{"compound": "MoPbF6", "space_group": "I4/m, tetragonal", "method": "PBEsol", "net magnetic moment μ [μB per atom]": 0.25}
{"compound": "CuWSe4", "space_group": "P2/c", "method": "r2SCAN", "atomic volume [Å³ per atom]": 21.1}
{"compound": "Ta2MoSe4", "space_group": "C2/m, monoclinic", "method": "PBEsol", "density of states N(E) averaged over approximately EF ± 0.2 eV [states/eV per atom]": 0.538}
{"compound": "Cu4As6N12O", "space_group": "I-43m", "method": "r2SCAN", "remark": "doubtful: the average over energy may be far from the value at the Fermi level itself, and can even change the other way", "density of states N(E) averaged over approximately EF ± 0.4 eV [states/eV per atom]": 0.476, "spin polarization around the Fermi energy [%]": -63.53}
{"compound": "1T-TiS2", "space_group": "P-3m1", "system": "-1% uniaxial strain along [0001]", "method": "HSE06+D3(BJ)", "theoretical minimum direct band gap [eV]": 1.158}
{"compound": "β-tellurium(IV) oxide", "space_group": "Pbca, orthorhombic", "system": "-4.5% biaxial strain in the (001) plane, other dimensions held", "method": "r2SCAN+D3(BJ)", "total energy per atom referenced to zero strain [meV per atom]": 24.96, "mean in-plane stress σ∥ (positive = tensile) [GPa]": -6.143}
{"compound": "CdSnS", "space_group": "P3m1", "system": "-1.2% biaxial strain in the (0001) plane", "method": "mTASK", "theoretical Eg [eV]": 0.00}
{"compound": "Al3GaN4", "space_group": "R3m, rhombohedral", "method": "r2SCAN", "G_Hill [GPa]": 126.9, "Young's modulus (Voigt–Reuss–Hill average) [GPa]": 316.4, "second-order elastic constant C11 [GPa]": 419.2, "second-order elastic constant C12 [GPa]": 122.9, "second-order elastic constant C13 [GPa]": 82.88}
{"compound": "Bi3Ba6O2", "space_group": "I4/mmm, tetragonal", "method": "r2SCAN+rVV10", "density of states N(E) averaged over approximately EF ± 0.4 eV [states/eV per atom]": 0.671}
{"compound": "Mn2Fe3Pt3", "space_group": "R3m", "system": "at 9 GPa", "method": "r2SCAN", "net magnetic moment μ [μB per atom]": 0.00}
{"compound": "Sr5Bi2OTe", "space_group": "P4/mmm", "system": "at 1.5 GPa", "method": "HSE06", "theoretical minimum direct band gap [eV]": 1.347}
{"compound": "PbFeBa2S6", "space_group": "P4/mmm, tetragonal", "method": "r2SCAN", "net magnetic moment μ [μB per atom]": 0.40}
{"compound": "Bi2SnIn9", "space_group": "P4/mmm, tetragonal", "system": "+1% biaxial strain in the (001) plane", "method": "PBEsol", "atomic volume [Å³ per atom]": 26.9}
{"compound": "YbHg2P2", "space_group": "P-3m1", "method": "MACE-MPA-0 (machine-learned potential)", "bulk modulus B [GPa]": 65}
{"compound": "AlCa2Ba", "space_group": "Cmcm, orthorhombic", "method": "SCAN", "remark": "doubtful: it includes the strain energy of another functional's geometry", "formation enthalpy [eV per atom]": -0.11}
{"compound": "zinc-blende cadmium monosulfide", "space_group": "F-43m, cubic", "system": "+1% uniaxial strain along [110]", "measured": "unstrained CdS (cubic, F-43m): band gap 2.41 eV", "method": "HSE06", "theoretical Eg [eV]": 2.06}
{"compound": "OCl2", "space_group": "I41/amd", "method": "EV93", "theoretical Eg [eV]": 1.61}
{"compound": "Sn2PtS3Se3", "space_group": "P3m1", "system": "-1.6% biaxial strain in the (0001) plane", "method": "MACE-MPA-0+D3(BJ) (machine-learned potential)", "total energy per atom referenced to zero strain [meV per atom]": 5.969, "mean in-plane stress σ∥ (positive = tensile) [GPa]": -2.701}
{"compound": "KAlSnPbO6", "space_group": "R3", "method": "HSE06", "atomic volume [Å³ per atom]": 12.6}
{"compound": "C6H18SSi2", "space_group": "C2/c, monoclinic", "system": "at 6 GPa", "method": "r2SCAN+rVV10", "electron effective mass m* [m₀]": 0.62}
{"compound": "AgSr2O2Br", "space_group": "R-3m, rhombohedral", "method": "HSE06", "remark": "doubtful: it includes the strain energy of another functional's geometry", "formation enthalpy [eV per atom]": -2.09}
{"compound": "Zn3Pd2Y", "space_group": "P6/mmm, hexagonal", "method": "HSE06", "remark": "without LO-TO splitting", "highest phonon wavenumber at q = 0 (without LO–TO splitting) [cm^-1]": 252}
{"compound": "TaRb3Se4", "space_group": "I-43m, cubic", "method": "r2SCAN", "atomic volume [Å³ per atom]": 36.4}
{"compound": "C4H4O2", "space_group": "P21, monoclinic", "system": "at 2 GPa", "method": "HSE06+D3", "theoretical minimum direct band gap [eV]": 4.858}